Simulation summary

With rVV10, we obtain for In3AsSb2 (P3m1) a DOS within ~0.4 eV of E<sub>F</sub> of 0.065 states/eV per atom.